hybrid DFT (HSE06) gives Zn_In in Ti2MnIn (P4/mmm) (1/8 substitution) an electronic density of states near the Fermi level (within about 0.4 eV) of 0.370 states/eV per atom. DFT (PBEsol) gives neutral V_Rh (next to 1 Pd and 11 Rh) in Rh8Pd (I4/mmm) (27-atom cell, Rh-rich growth conditions) a defect formation energy of 2.12 eV. hybrid DFT (HSE06) gives MoReSn2S8 (P1) an electronic density of states near the Fermi level (within about 0.4 eV) of 0.193 states/eV per atom. DFT (r2SCAN) gives a (110)-oriented ZrTiAg surface (I4mm) (8.7 Å thick layer) a WF of 3.75 eV. r²SCAN+D3(BJ) predicts that a sheet of SbSeCl (C2/m) (2 layers) has a cleaving energy of 0.28 J m-2. hybrid DFT (HSE06) gives Li2YO6I (R-3) a lattice parameter a of 5.129 Å, a cell parameter along the c axis of 15.13 Å, a density of 4.706 g/cc, a mean nearest-neighbour distance of 1.925 Å and a shortest interatomic contact of 1.865 Å. r²SCAN+SOC gives Pb substituting for In in InGa2AlP4 (P3m1) (1 in 4) a substitution energy E_sub of 2.01 eV. hybrid DFT (HSE06) gives a (100)-oriented Hf5CN4 surface (C2/m) (18.5 Å thick layer) (remark: doubtful: it includes the strain energy of another functional's geometry) a γ_surf of 2.58 J m-2. HSE12s gives a (10-10)-oriented Ru3CuAl2 surface (P-3m1) (3.6 Å thick layer) an electronic density of states near the Fermi level (within about 0.2 eV) of 0.561 states/eV per atom. optB88-vdW predicts that a (110)-oriented PtCuAl surface (F-43m) (8.2 Å thick layer) (remark: doubtful: it includes the strain energy of another functional's geometry) has a γ_surf of 1.35 J m-2. r²SCAN+D3(BJ) gives MgGa2Te4 (R-3m) an E_f of -0.55 eV/atom. PET-OMat-S (machine-learned potential) gives ZrTi2Pd5 (Imm2) an E_f of -0.66 eV/atom. PET-OMAD-S (machine-learned potential) predicts that a (11-20)-oriented CuSiAsS surface (R3m) (5.6 Å thick layer) has a γ_surf of 0.62 J m-2. r²SCAN+rVV10 gives Ni_Zn (site 4 of 4) in Ir3Zn7 (P-1) (1/21 substitution) a substitution energy E_sub of -0.01 eV. hybrid DFT (HSE06) predicts that a neutral S vacancy in a sheet of HfSn2S2Se4 (27-atom cell) (remark: doubtful) has an EA of 5.06 eV. DFT (PBEsol) gives a (11-20)-oriented VNiGa surface (P-6m2) (4.1 Å thick layer) an electronic density of states near the Fermi level (within about 0.2 eV) of 1.456 states/eV per atom. DD-PBE0 gives Sn_Al in LuAlB2O6 (R-3) (1/4 substitution) a calculated widest band gap in the vicinity of the Fermi level of 4.233 eV, a calculated E_LUMO − E_HOMO of 2.337 eV, a total spin moment ms of the cell of 1 μB and a largest on-site spin moment of 0.287 μB. DFT (PBEsol) gives IrRhPt4Al8 (P2/m) an aggregate compressional wave velocity VP of 5.444 km/s, a transverse acoustic velocity vT in polycrystalline form of 3.018 km/s and a Debye temperature from elastic constants of 405.4 K. r²SCAN+SOC gives the (11-20) surface of MgSc4AgZn2 (R-3m) (4.8 Å film) (remark: doubtful: it includes the strain energy of another functional's geometry) a γ_surf of 1.30 J m-2. optB88-vdW predicts that LaHS2 (P21/m) has an electron band mass of 1.80 mₑ. MEAM (force field) gives the (110) surface of Cr4Fe5 (I4/mmm) (11.8 Å film) a γ_surf of 2.21 J m-2. DFT (PBEsol) gives neutral Sr_i in SrCu3Ge2 (P63/mmc) (36-atom supercell) an electronic density of states near the Fermi level (within about 0.4 eV) of 0.381 states/eV per atom. DFT (r2SCAN) gives Cd substituting for Ga (site 5 of 6) in Ga6AlSb7 (P1) (1 in 12) (remark: doubtful: it includes the strain energy of another functional's geometry) a substitution energy E_sub of 0.63 eV. DFT (PBEsol) predicts that neutral V_Ti (site 1 of 2) in Zr2Ti2CrN5 (I4mm) (50-atom supercell) (remark: not the ground state; doubtful) has a total spin moment ms of the cell of 12.05 μB. DFT (PBEsol) predicts that a (100)-oriented HgS surface (Pmmn) (8.4 Å thick layer) has a γ_surf of 0.21 J m-2. DFT (PBEsol) predicts that a neutral H interstitial in In3AlSb4 (P-1) (32-atom cell) has an electronic density of states near the Fermi level (within about 0.4 eV) of 0.520 states/eV per atom. DFT-LDA gives CoCuAl2 (Fm-3m) an electronic density of states near the Fermi level (within about 0.4 eV) of 0.506 states/eV per atom. r²SCAN+D3(BJ) gives an ultrathin sheet of ordered Hf0.75Ti0.25Se2 (P2/m) (2-layer-thick film) an EA of 5.36 eV. DFT (PBEsol) gives neutral Ti_i in Ti4C2AsP (P-6m2) (32-atom supercell) an electronic density of states near the Fermi level (within about 0.4 eV) of 0.437 states/eV per atom. DFT-LDA gives a neutral O interstitial in Rb4IrO4 (I4/m) (36-atom cell) (remark: not the ground state) a total spin moment ms of the cell of 11.94 μB and a largest on-site spin moment of 1.538 μB. DFT (r2SCAN) predicts that a (110)-oriented YScCu2 surface (P4/mmm) (4.7 Å thick layer) (remark: doubtful) has an electronic density of states near the Fermi level (within about 0.2 eV) of 1.013 states/eV per atom. WC predicts that a (001)-oriented KBr3 surface (P-1) (21.0 Å thick layer) (remark: doubtful: it includes the strain energy of another functional's geometry) has a γ_surf of 0.13 J m-2.